4H-SiC(0001), with one H on each top Si atom, after adsorbing 2.0 HCl per nm², 0.98 nm² cell
functional: r²SCAN+rVV10
remark: a rebuilt layer, which a real surface needn't reach; from a provisional projection; on the hexagonally stacked one of this polytype's two terraces
mean H-C ICOHP for added H bonded to 1 C: -9.16 eV
ICOBI bond index of the H–C bonds, averaged over added H with C coordination number 1: 0.89